Computed values

With r2SCAN on r2SCAN+rVV10 geometries, we obtain for a surface Ir atom (bonded to H and 9 Ir; level with the adsorbate-free surface's top heavy atom; one of 2 alike) beside reacted PH3 (split into PH2 (on Ir) and H (on Ir)) on adsorbate-free Ir(111) (coverage 0.98 per nm²) (remark: other products may be lower) a Bader effective charge of iridium in the ground state of -0.04 e and a Bader charge on core-ionised Ir, counting the hole's positive charge of -0.19 e.
Calculations on one Ir atom on free-standing monolayer 1H-MoSe2 with one Se vacancy in the upper face (where it lands from above) with r2SCAN+rVV10 yield a net Bader charge of Ir of -0.46 e, a local magnetic moment on the Ir atom from Hirshfeld partitioning of 0.62 μ_B, a M_tot of 1 μ_B and a shortest Ir–Mo distance d_min of 2.50 Å.
Calculations on an added Ir atom in a-Cu50Ta50 (relaxed from the largest voids, mean over sites) with r2SCAN (remark: a learned potential made the glass) yield an Ir Bader charge at the local minimum of -1.36 e, a V_Bader(Ir) at the energy minimum of 19.9 Å3, a m_Ir at the local minimum of 0.0 μ_B and a d_min(Ir–X) at rest, X = any neighbouring atom of 2.50 Å.
Calculations on substitutional Ir on the Ta site in amorphous Ta50Si20N30 (mean over sites) with r2SCAN (remark: a learned potential made the glass) yield a net Bader charge of Ir of -1.00 e, a Bader atomic volume of Ir of 20.3 Å3, an Ir magnetic moment of 0.0 μ_B and a nearest-neighbor distance of Ir of 2.07 Å.
With r2SCAN, we obtain for cleavage fracture on a (111) plane decorated with Ir_Al substitutional defects in cubic aluminium [Fm-3m, No. 225] (3.63 Ir per nm² or 1 per 4 primitive cells of the plane, neutral cell, cut between atomic planes 2.30 Å apart, with Ir on the relaxed surface after cleaving) an Ir Bader charge of -3.21 e, a closest Ir-Al contact of 2.541 Å and a signed perpendicular distance Δz of Ir above the outermost atom of the host of -0.32 Å.
Calculations on Sc-site Ir in cubic scandium trialuminide [Pm-3m, No. 221] with r2SCAN yield an Ir Bader charge of -3.75 e, a local magnetic moment on Ir of 0.0 μ_B, a relaxation volume ΔV_rel of -2.4 Å3 and a closest Ir-Al contact of 2.47 Å.
With r2SCAN+rVV10, we obtain for Ir/1H-WSe2 free-standing monolayer with a four-Se vacancy cluster made of two adjacent empty columns (one Ir atom) (where it lands) a net Bader charge of Ir of -0.75 e, a local magnetic moment on the Ir atom from Hirshfeld partitioning of 0.58 μ_B, a M_tot of 3 μ_B, a shortest Ir–W distance d_min of 2.39 Å and a shortest Ir–Se distance d_min of 2.56 Å.
With r2SCAN, we obtain for Ir on Pd's site in amorphous Pd78Cu6Si16 (mean over sites) (remark: a learned potential made the glass) a net Bader charge of Ir of -0.74 e, a Bader atomic volume of Ir of 18.4 Å3, an Ir magnetic moment of 0.0 μ_B and a nearest-neighbor distance of Ir of 2.34 Å.